Q: What does r2SCAN give for an In atom (bonded to 5 O at 2.04 to 2.29 Å) in amorphous indium zinc oxide with an atomic In:Zn ratio of 5:1 (quenched sample no. 4, free of defects) (remark: such values missed their lab check, which had only other elements; a learned potential made the glass)?
A: The ¹¹⁵In NMR quadrupolar coupling parameter C_Q is -192 MHz and the quadrupolar asymmetry is 0.71.

Q: What does r2SCAN give for an In atom (with a share of the trapped electrons; neighbours O at 2.08, 2.13 and 2.18 Å; nearest metal In at 2.92 Å; 1.67 Å from the defect) at an O vacancy (charge 0; the missing O was bonded to 4 In; nearest metals In at 1.7 Å, In at 2.1 Å, In at 2.1 Å, In at 2.3 Å and Ga at 3.3 Å) in a-In–Ga–Zn–O with cation ratio In:Ga:Zn = 3:2:1 (remark: such values missed their lab check, which had only other elements; a learned potential made the glass)?
A: The ¹¹⁵In NMR quadrupolar coupling parameter C_Q is -208 MHz and the quadrupolar asymmetry is 0.61.